Calculated properties

SrCuSb [P4/nmm] | PBEsol | cell volume per atom 24.7 Å^3/atom
MgSc2Pd3 [P-3m1] | r2SCAN | cell volume per atom 17.3 Å^3/atom
Ir2SnPb [Amm2] | r2SCAN | cell volume per atom 20.3 Å^3/atom
La8Pt2Se2Te3S [C2/m] | PBEsol | cell volume per atom 29.1 Å^3/atom